NaSn [I41/acd] / r2SCAN meta-GGA / B/G: 1.61 / longitudinal sound velocity: 2.98 km/s / sound velocity v_T (shear mode): 1.74 km/s / average sound speed v_avg: 1.93 km/s / Debye characteristic temperature: 185 K / glass limit of κ_lat: 0.37 W/(m·K)
NaV3P3O12 [Ima2] / r²SCAN+U / B/G: 1.66 / longitudinal sound velocity: 7.40 km/s / sound velocity v_T (shear mode): 4.28 km/s / average sound speed v_avg: 4.75 km/s / Debye characteristic temperature: 620 K / glass limit of κ_lat: 1.7 W/(m·K)
PdCoSe4 [P2/m] / r²SCAN+rVV10 (remark: metallic, and in good metals electrons carry most of the heat) / B/G: 2.38 / longitudinal sound velocity: 3.85 km/s / sound velocity v_T (shear mode): 2.00 km/s / average sound speed v_avg: 2.24 km/s / Debye characteristic temperature: 251 K / glass limit of κ_lat: 0.62 W/(m·K)
TiZr6Sb2 [P-62m] / r2SCAN meta-GGA (remark: metallic, and in good metals electrons carry most of the heat) / B/G: 2.04 / longitudinal sound velocity: 5.03 km/s / sound velocity v_T (shear mode): 2.74 km/s / average sound speed v_avg: 3.06 km/s / Debye characteristic temperature: 323 K / glass limit of κ_lat: 0.74 W/(m·K)
AgPd4Sc5 [P4/mmm] / r2SCAN meta-GGA (remark: metallic, and in good metals electrons carry most of the heat) / B/G: 3.04 / longitudinal sound velocity: 4.87 km/s / sound velocity v_T (shear mode): 2.33 km/s / average sound speed v_avg: 2.62 km/s / Debye characteristic temperature: 296 K / glass limit of κ_lat: 0.76 W/(m·K)
SrZn2GaAl [I4mm] / r2SCAN meta-GGA (remark: metallic, and in good metals electrons carry most of the heat) / B/G: 1.59 / longitudinal sound velocity: 4.61 km/s / sound velocity v_T (shear mode): 2.69 km/s / average sound speed v_avg: 2.99 km/s / Debye characteristic temperature: 325 K / glass limit of κ_lat: 0.74 W/(m·K)
SrYMg2Au4 [R-3m] / r2SCAN meta-GGA (remark: metallic, and in good metals electrons carry most of the heat) / B/G: 2.44 / longitudinal sound velocity: 3.20 km/s / sound velocity v_T (shear mode): 1.65 km/s / average sound speed v_avg: 1.84 km/s / Debye characteristic temperature: 194 K / glass limit of κ_lat: 0.45 W/(m·K)
Al3Sc5 [P4/mmm] / r2SCAN meta-GGA (remark: metallic, and in good metals electrons carry most of the heat) / B/G: 1.54 / longitudinal sound velocity: 6.70 km/s / sound velocity v_T (shear mode): 3.95 km/s / average sound speed v_avg: 4.38 km/s / Debye characteristic temperature: 474 K / glass limit of κ_lat: 1.1 W/(m·K)
platinum(II) sulfide [P4_2/m] / r2SCAN meta-GGA / B/G: 2.85 / longitudinal sound velocity: 4.61 km/s / sound velocity v_T (shear mode): 2.25 km/s / average sound speed v_avg: 2.53 km/s / Debye characteristic temperature: 292 K / glass limit of κ_lat: 0.76 W/(m·K)
Bi3YLa2 [P-3m1] / r²SCAN+rVV10 (remark: metallic, and in good metals electrons carry most of the heat) / B/G: 1.72 / longitudinal sound velocity: 3.51 km/s / sound velocity v_T (shear mode): 2.01 km/s / average sound speed v_avg: 2.23 km/s / Debye characteristic temperature: 204 K / glass limit of κ_lat: 0.39 W/(m·K)
AgCu2GeSe4 [I-42m] / r2SCAN meta-GGA (remark: metallic, and in good metals electrons carry most of the heat) / B/G: 3.57 / longitudinal sound velocity: 3.96 km/s / sound velocity v_T (shear mode): 1.79 km/s / average sound speed v_avg: 2.01 km/s / Debye characteristic temperature: 213 K / glass limit of κ_lat: 0.53 W/(m·K)
Sc6TeO12 [R-3] / r2SCAN meta-GGA / B/G: 2.10 / longitudinal sound velocity: 8.02 km/s / sound velocity v_T (shear mode): 4.33 km/s / average sound speed v_avg: 4.83 km/s / Debye characteristic temperature: 640 K / glass limit of κ_lat: 1.8 W/(m·K)